Simulation summary

With DFT-r2SCAN, we obtain for the V_N–S complex in Ta2N (P-31m) (the lowest of the inequivalent N sites, S next to 6 Ta) a shortest S-Ta distance of 2.32 Å and a distance of S from the nearest ideal N site (a vacated one) of 0.00 Å.